Computed values

monoclinic AsAuO6Sr2 [C2/m, no. 12] (+0.75% biaxial strain in the (010) plane) was studied in mBJ, where its mean electron effective mass equals 2.72 electron masses. Zr3Pt2NiSi3 [P3m1] (on the lattice of Ti3Pt2NiSi3) was studied in DFT-r2SCAN, where its mean electron effective mass equals 1.16 electron masses. MgSbF5 [Immm] was studied in DFT-r2SCAN (remark: doubtful), where its mean electron effective mass equals 0.84 electron masses. tetragonal CH4N2Se [P4/nmm, no. 129] (at 2 GPa) was studied in PBEsol+D3(BJ), where its mean electron effective mass equals 0.77 electron masses.